DFT results

HSE06 on r²SCAN geometries predicts that an O atom (bonded to 2 In and 1 Ga; 3.93 Å from the defect) at an O vacancy (charge +2; the missing O was bonded to 2 Ga and 1 Zn; nearest metals Zn at 2.3 Å, Ga at 2.5 Å, Ga at 2.7 Å, In at 3.3 Å and Ga at 3.8 Å) in reduced-density amorphous InGaZnO$_4$ (ρ = 5.24 g cm⁻³) (remark: such values missed their lab check; a learned potential made the glass; includes a lasting rearrangement of the glass) has a ¹⁷O C_Q of 5.76 MHz.